First-principles data

Compound, Symmetry, System, Functional, Remark, Result
monoclinic HfO2, -, "carbon–vacancy complex (C(O)–V(O)), 3-fold Hf-coordinated O site (mean distance 2.08 Å) and 3-fold Hf-coordinated O site (mean distance 2.08 Å), total magnetic moment 1 μB for q = +3 and 0 μB for q = +2, metastable configuration for q = +2", HISS, it has rearranged away from the named sites; one charge is never the lowest (negative U); this method missed its lab check, (3+/2+) thermodynamic transition level above the valence band edge 3.58 eV; (3+/2+) thermodynamic transition level below the conduction band edge 3.00 eV
ferroelectric LiNbO3, No. 161, iron substitutional on niobium, DFT-HSE06, a less sure level; less sure for a partly filled d or f shell; an unsure finite-size correction; the host's gap is unsure; this method missed its lab check, (6+/4+) thermodynamic transition level above the valence band edge 0.98 eV; (6+/4+) thermodynamic transition level below the conduction band edge 4.15 eV
B4 ZnO, -, "sulfur–sulfur complex (S(O)–S(O)), lowest-energy configuration for each charge state", DD-r²SCAN, the pair may not be bound; not checked against measurements, "(2+/0) thermodynamic transition level above the valence band edge 0.91 eV; pressure coefficient of the energy separation from the VBM up to the (+2/0) level -14 meV/GPa; d(E_C − E_T)/dp, +2/0 level 29 meV/GPa"
B1 MgO, -, "hafnium substitutional on magnesium, total magnetic moment 1 μB for q = +1 and 2 μB for q = 0", DFT-r2SCAN, this method missed its lab check, (+/0) thermodynamic transition level above the valence band edge 5.52 eV; (+/0) thermodynamic transition level below the conduction band edge 0.17 eV
ordered In0.75Al0.25As, No. 215, "platinum substitutional on aluminum, alloy with ordered site occupancies", r²SCAN+rVV10 with HSE06 band edges, "spin-orbit coupling matters here, and is left out; less sure for a partly filled d or f shell; a lower state may be missing", (+/0) thermodynamic transition level above the valence band edge 0.41 eV; (+/0) thermodynamic transition level below the conduction band edge 0.63 eV; (0/−) thermodynamic transition level above the valence band edge 0.89 eV; (0/−) thermodynamic transition level below the conduction band edge 0.14 eV
ZrSiO4, I41/amd, Cr on Zr's site, r²SCAN with HSE06 band edges, less sure for a partly filled d or f shell; the host's gap may be too narrow; this method missed its lab check, (+/0) thermodynamic transition level above the valence band edge 0.87 eV; (+/0) thermodynamic transition level below the conduction band edge 5.58 eV; (0/−) thermodynamic transition level above the valence band edge 1.88 eV; (0/−) thermodynamic transition level below the conduction band edge 4.57 eV; (−/2−) thermodynamic transition level above the valence band edge 4.78 eV; (−/2−) thermodynamic transition level below the conduction band edge 1.67 eV
monoclinic ZrO2, No. 14, "gold substitutional on zirconium, spin-polarized, total moment 1 μB at charge state -2 and 0 μB at charge state -3, not the lowest-energy structure but a metastable one at charge state -3", DFT-HSE06, -, (2−/3−) thermodynamic transition level above the valence band edge 3.64 eV; (2−/3−) thermodynamic transition level below the conduction band edge 1.65 eV
rutile SnO2, -, "gallium–tantalum complex (Ga(Sn)–Ta(Sn)), lowest-energy configuration for each charge state", HSEsol, not checked against measurements, "(+/0) thermodynamic transition level above the valence band edge 0.25 eV; pressure coefficient of the energy separation from the VBM up to the (+1/0) level -7 meV/GPa; d(E_C − E_T)/dp, +1/0 level 60 meV/GPa"
interstitial O in amorphous In-Ga-Zn-O with an In:Ga:Zn atomic ratio of 2:1:2, -, "site where it relaxes to a peroxide ion in the 0 charge state, with one O coordinated to Zn at 1.94 and 1.95 Å and the other to Ga at 1.90 Å and Zn at 2.10 Å", DFT-r2SCAN, "a learned potential made the glass; not checked against measurements, and a related check on crystals missed; one site in one model; includes a lasting rearrangement of the glass", (0/2−) thermodynamic transition level above the valence band edge 0.62 eV
single interstitial Ti atom in a-AlN, -, averaged over the lowest-energy site in each cell, DD-PBE0 on r²SCAN geometries, not checked against measurements; a learned potential made the glass; charge or spin leaves the guest in some cells, (4+/3+) thermodynamic transition level above the valence band edge 1.62 eV; (3+/2+) thermodynamic transition level above the valence band edge 1.63 eV
rutile TiO2, -, "iron substitutional on titanium, total magnetic moment 5 μB for q = -1 and 4 μB for q = -2", DD-r²SCAN, depends on the cell's size, (−/2−) thermodynamic transition level above the valence band edge 2.77 eV; (−/2−) thermodynamic transition level below the conduction band edge 0.70 eV
4H-SiC, -, "boron–vacancy complex (B(C)–V(Si)), at the h site of Si and the k site of C, spin moment 2 μB in charge state -1 and 1 μB in charge state -2", DD-r²SCAN, the same atoms are lower as another defect, (−/2−) thermodynamic transition level above the valence band edge 2.55 eV; (−/2−) thermodynamic transition level below the conduction band edge 0.95 eV
C-type Sc2O3, -, "aluminum–nitrogen complex (Al(Sc)–N(O)), lowest-energy configuration for each charge state", DFT-HSE06, the pair may not be bound; not checked against measurements, "(0/−) thermodynamic transition level above the valence band edge 2.45 eV; pressure coefficient of the energy separation from the VBM up to the (0/-1) level 7 meV/GPa; d(E_C − E_T)/dp, 0/-1 level 1 meV/GPa"
Pt on Se's site in free-standing monolayer InSe, -, -, r²SCAN+rVV10 with spin–orbit coupling, such values missed their lab check, (0/−) thermodynamic transition level above the valence band edge 2.35 eV; (0/−) thermodynamic transition level below the conduction band edge -0.30 eV; absolute (0/-1) transition level (vacuum level = 0) -3.89 eV
wurtzite AlN, P63mc, "Hf on Al's site next to a vacancy of N, net spin 1 μB at charge -1 and 0 μB at charge -2", DFT-r2SCAN, this method missed its lab check, (−/2−) thermodynamic transition level above the valence band edge 4.34 eV; (−/2−) thermodynamic transition level below the conduction band edge 0.57 eV
ordered Hf0.5Zr0.5O2, No. 7, "oxygen–zirconium divacancy (V(O)–V(Zr)), O position, neighbour shell 1 Hf + 2 Zr averaging 2.11 Å, spin moment 1 μB at q = +1, 0 μB at q = 0, metastable at q = +1", HISS, this method missed its lab check, (+/0) thermodynamic transition level above the valence band edge 1.48 eV; (+/0) thermodynamic transition level below the conduction band edge 5.01 eV
α-Ga2O3, R-3c, Li on Ga's site, r²SCAN with HSE06 band edges + a polaron self-interaction correction, the host's gap may be too narrow; the carriers probably lie mostly on the host's atoms, (−/2−) thermodynamic transition level above the valence band edge 1.67 eV; (−/2−) thermodynamic transition level below the conduction band edge 2.96 eV
Y_Mo+V_Se defect complex in free-standing 2H-MoSe2 single layer, -, -, r²SCAN+rVV10 with spin–orbit coupling, such values missed their lab check, (−/2−) thermodynamic transition level above the valence band edge 1.55 eV; (−/2−) thermodynamic transition level below the conduction band edge -0.09 eV; absolute (-1/-2) transition level (vacuum level = 0) -3.93 eV
rhombohedral LaAlO3, R-3c, "Mg on Al's site next to a vacancy of O, in its lowest form at each charge", DFT-HSE06, not checked against measurements, (0/−) thermodynamic transition level above the valence band edge 4.13 eV
ordered Mg0.25Zn0.75Se, No. 215, "carbon substitutional on selenium, alloy with ordered site occupancies", DD-RSH-CAM, -, (0/−) thermodynamic transition level above the valence band edge 1.22 eV; (0/−) thermodynamic transition level below the conduction band edge 2.16 eV; (−/2−) thermodynamic transition level above the valence band edge 2.39 eV; (−/2−) thermodynamic transition level below the conduction band edge 0.98 eV
ordered Mg0.125Zn0.875Se, No. 216, "interstitial tantalum, alloy with ordered site occupancies", r²SCAN with HSE06 band edges, "a lower state may be missing; spin-orbit coupling matters here, and is left out; less sure for a partly filled d or f shell; the host's gap may be too narrow", (2+/+) thermodynamic transition level above the valence band edge 1.97 eV; (2+/+) thermodynamic transition level below the conduction band edge 0.53 eV
α-GaN, -, "germanium–lithium complex (Ge(Ga)–Li(Ga)), total magnetic moment 2 μB for q = +1 and 1 μB for q = 0", DFT-r2SCAN, one charge would lose its carrier to a band; this method missed its lab check, (+/0) thermodynamic transition level above the valence band edge -0.07 eV; (+/0) thermodynamic transition level below the conduction band edge 2.43 eV
Si2CN4, Aea2, Fe on C's site, r²SCAN with HSE06 band edges, less sure for a partly filled d or f shell; an unsure finite-size correction; the carriers may be the host's own; a charge may not be stable; the host's gap may be too narrow; this method missed its lab check, (2−/3−) thermodynamic transition level above the valence band edge 4.54 eV; (2−/3−) thermodynamic transition level below the conduction band edge 1.23 eV
alpha-quartz SiO2, -, "zirconium–zirconium complex (Zr(Si)–Zr(Si)), spin-polarized, total moment 0 μB at charge state 0 and 1 μB at charge state -1, not the lowest-energy structure but a metastable one at charge state -1", DD-r²SCAN, the same atoms are lower as another defect; the pair isn't bound at some charges, (0/−) thermodynamic transition level above the valence band edge 9.13 eV; (0/−) thermodynamic transition level below the conduction band edge 1.45 eV
ordered Sc0.125Al0.875N, No. 8, "interstitial lithium, alloy with ordered site occupancies", DD-RSH-CAM, a lower state may be missing; the carriers may be the host's own; this method missed its lab check, (+/0) thermodynamic transition level above the valence band edge 5.69 eV; (+/0) thermodynamic transition level below the conduction band edge 0.32 eV
diamond cubic Si, No. 227, "gold–selenium complex (Au(Si)–Se(Si)), total magnetic moment 1 μB for q = 0 and 0 μB for q = -1", DFT-r2SCAN, this method missed its lab check, (0/−) thermodynamic transition level above the valence band edge 0.77 eV; (0/−) thermodynamic transition level below the conduction band edge 0.01 eV
added Ru atom in a-SiCN:H (H content 21 at.%), -, averaged over the lowest-energy site in each cell, HSE06 on r²SCAN geometries, not checked against measurements; the glass is a bond-switching model; charge or spin leaves the guest in some cells; an electronic state is unsure; the guest binds to a flaw of the glass in some cells, (+/0) thermodynamic transition level above the valence band edge 0.85 eV
rhombohedral Sb2Te3, R-3m, interstitial K, HSE06 + a hydrogenic model with r²SCAN's band mass, "an unsure finite-size correction; a lower state may be missing; spin-orbit coupling matters here, and is left out; this method missed its lab check", (+/0) thermodynamic transition level above the valence band edge 0.47 eV; (+/0) thermodynamic transition level below the conduction band edge 0.00 eV
zinc-blende GaAs, No. 216, "sulfur–tin complex (S(As)–Sn(Ga)), lowest-energy configuration for each charge state", DD-r²SCAN, the pair may not be bound, "(2+/0) thermodynamic transition level above the valence band edge 0.85 eV; pressure coefficient of the energy separation from the VBM up to the (+2/0) level -1 meV/GPa; d(E_C − E_T)/dp, +2/0 level 115 meV/GPa"
ordered AlSb0.5As0.5, No. 115, "interstitial silicon, alloy with ordered site occupancies", DFT-HSE06, "a lower state may be missing; spin-orbit coupling matters here, and is left out; this method missed its lab check", (2+/0) thermodynamic transition level above the valence band edge 0.90 eV; (2+/0) thermodynamic transition level below the conduction band edge 0.44 eV
isolated Si adatom on an unsupported 1T-PtSe2 monolayer, -, -, r²SCAN+rVV10 with spin–orbit coupling, the same atoms are lower as another defect; such values missed their lab check, (0/−) thermodynamic transition level above the valence band edge 1.06 eV; (0/−) thermodynamic transition level below the conduction band edge 0.34 eV; absolute (0/-1) transition level (vacuum level = 0) -4.70 eV
ordered AlSb0.75As0.25, No. 215, "bismuth substitutional on aluminum, alloy with ordered site occupancies", r²SCAN+rVV10 with HSE06 band edges, "spin-orbit coupling matters here, and is left out", (+/0) thermodynamic transition level above the valence band edge 0.62 eV; (+/0) thermodynamic transition level below the conduction band edge 0.80 eV